Computed values

## NbReS4, two-dimensional crystal, biaxial strain ε∥ = +1.6%
r2SCAN meta-GGA results
conduction band minimum below the vacuum level: 4.85 eV